DFT results

Task: estimate the PBEsol+DMFT result for Ag(Ni) (next to 4 Fe, 4 Ni and 4 Zn) in tetragonal FeNi4Zn3 in P4/mmm, No. 123 (doped with 25% silver).
Answer: largest lasting magnetic moment of any d shell in the paramagnetic regime 2.561 μB and largest equal-time local magnetic moment of any d shell 2.761 μB